At the r²SCAN+rVV10 level, Cu₂TiTe₃ [C2/m] (face: (1 0 0), rich: Te) shows a surface formation energy of the most stable termination of the (100) facet at the upper limit of the tellurium chemical potential of 0.42 J m⁻².